DFT results

According to r2SCAN+rVV10, initially bare 4H-SiC(11-20) after adsorption of 7.5 HBr per nm² (1.07 nm² cell) (remark: from a provisional projection) has an avg. ICOHP (Si–C back bonds, intact), before modification, surface Si binding 1 added Br of -8.54 eV and a post-modification mean ICOHP of surviving back bonds to C at surface Si bonded to 1 added Br of -7.21 eV.